Crystal  System  Functional  Remark  Energy of the substitutional Ta above the most stable state of Ta there [eV]  Energy of the pair of substitutional Ta and a vacancy on Rh sites above the most stable state of Ta there [eV]
Ta diffusion along the coincidence interface of Rh(111) with Si-terminated 3C-SiC(111)  coincidence-site match of 4:3 surface cells, θ = 30°, SiC strain 0.7%, 0.7%  RPBE  the same calculation in r2SCAN missed its lab check; an idealized interface  0.00  1.16